First-principles data

compound; symmetry; functional; result
trigonal (CH3NH3)2KRuBr6; P-3m1; r2SCAN+rVV10 shifted to the HSE06 gap; "calculated absorption edge offset above Eg 0.13 eV; energy at which direct absorption first reaches 10 per micrometre 2.30 eV; α at 589 nm (direct transitions only) 1.4 per μm; ideal PCE at 0.5 μm absorber thickness (direct transitions only) 9.1 %"
triclinic VNaI4; P-1; r2SCAN+U+rVV10 shifted to the HSE06 gap; "calculated absorption edge offset above Eg 0.25 eV; energy at which direct absorption first reaches 10 per micrometre 1.74 eV; α at 589 nm (direct transitions only) 8.6 per μm; ideal PCE at 0.5 μm absorber thickness (direct transitions only) 24.1 %"
tetragonal Cu2YGdO2Te2; P4mm; r2SCAN shifted to the HSE06 gap; "calculated absorption edge offset above Eg 0.22 eV; energy at which direct absorption first reaches 10 per micrometre 3.22 eV; α at 589 nm (direct transitions only) 0.00 per μm; ideal PCE at 0.5 μm absorber thickness (direct transitions only) 14.5 %"
tetragonal LuRbSe4; P4/nbm; r2SCAN+rVV10 shifted to the HSE06 gap; "calculated absorption edge offset above Eg 1.35 eV; energy at which direct absorption first reaches 10 per micrometre 2.73 eV; α at 589 nm (direct transitions only) 0.00 per μm; ideal PCE at 0.5 μm absorber thickness (direct transitions only) 5.0 %"
monoclinic ZrNa2GeSe4; P2/m; r2SCAN shifted to the HSE06 gap; "calculated absorption edge offset above Eg 0.84 eV; energy at which direct absorption first reaches 10 per micrometre 1.92 eV; ideal PCE at 0.5 μm absorber thickness (direct transitions only) 11.6 %"
TlFe2PdBr8; Cm; r2SCAN+U+rVV10 shifted to the HSE06 gap; "calculated absorption edge offset above Eg 0.13 eV; energy at which direct absorption first reaches 10 per micrometre 2.10 eV; α at 589 nm (direct transitions only) 10 per μm; ideal PCE at 0.5 μm absorber thickness (direct transitions only) 27.0 %"
monoclinic ordered Rb0.5K1.5AgAs; Pm; r2SCAN+rVV10 shifted to the HSE06 gap; "calculated absorption edge offset above Eg 0.37 eV; energy at which direct absorption first reaches 10 per micrometre 2.39 eV; α at 589 nm (direct transitions only) 0.45 per μm; ideal PCE at 0.5 μm absorber thickness (direct transitions only) 17.5 %"
rhombohedral U3Tl3LiS8; R-3m; r2SCAN+rVV10 shifted to the HSE06 gap; "calculated absorption edge offset above Eg 0.13 eV; energy at which direct absorption first reaches 10 per micrometre 2.35 eV; α at 589 nm (direct transitions only) 0.00 per μm; ideal PCE at 0.5 μm absorber thickness (direct transitions only) 15.4 %"
Cs2Cu2Sb2Se5; P-1; r2SCAN+rVV10 shifted to the HSE06 gap; "calculated absorption edge offset above Eg 0.35 eV; energy at which direct absorption first reaches 10 per micrometre 2.37 eV; α at 589 nm (direct transitions only) 2.2 per μm; ideal PCE at 0.5 μm absorber thickness (direct transitions only) 21.8 %"
Cs2NpNb3O12; R-3m; r2SCAN shifted to the HSE06 gap; "calculated absorption edge offset above Eg 0.88 eV; energy at which direct absorption first reaches 10 per micrometre 3.81 eV; α at 589 nm (direct transitions only) 0.00 per μm; ideal PCE at 0.5 μm absorber thickness (direct transitions only) 1.6 %"
rhombohedral InScTl2O6; R3; r2SCAN shifted to the HSE06 gap; "calculated absorption edge offset above Eg 0.36 eV; energy at which direct absorption first reaches 10 per micrometre 3.00 eV; α at 589 nm (direct transitions only) 0.00 per μm; ideal PCE at 0.5 μm absorber thickness (direct transitions only) 13.0 %"
monoclinic UTl5Se5; C2/m; r2SCAN+rVV10 shifted to the HSE06 gap; "calculated absorption edge offset above Eg 0.09 eV; energy at which direct absorption first reaches 10 per micrometre 1.82 eV; α at 589 nm (direct transitions only) 15 per μm; ideal PCE at 0.5 μm absorber thickness (direct transitions only) 28.2 %"